We ran DD-PBE0 on HSE06 geometries on an O dopant on a N site complexed with a C dopant on a N site in wurtzite AlN [P63mc, #186] (charge +1, spin 1/2, about C1 symmetry, nucleus: Al with 3 N at 1.88 to 1.90 Å and 1 C at 1.95 Å, 1.95 Å from the atom with the most spin) (remark: the isotropic part lacks core polarization) and found that its isotropic ²⁷Al hyperfine coupling a is -23.4 MHz and its axial ²⁷Al hyperfine coupling b (A∥ = a + 2b) is 1.66 MHz.
When a Na dopant on an Al site in α-Al2O3 [R-3c, #167] (charge 0, spin 1, about C1 symmetry, nucleus: Al with 6 O at 1.78 to 2.03 Å, 1.96 Å from the atom with the most spin, mean of 2 alike) is calculated with DD-PBE0 on HSE06 geometries (remark: the isotropic part lacks core polarization), the isotropic ²⁷Al hyperfine coupling a is -8.16 MHz and the axial ²⁷Al hyperfine coupling b (A∥ = a + 2b) is 0.47 MHz.